gaseous VF3 (name: vanadium trifluoride) was studied in ωB97X-D3(BJ), where its distance from the V centre to the nearest ligand F atom equals 1.741 Å, its longest V–F distance from the central atom to a ligand equals 1.754 Å, its smallest F–V–F valence angle equals 112 deg and its largest ∠F–V–F equals 124 deg.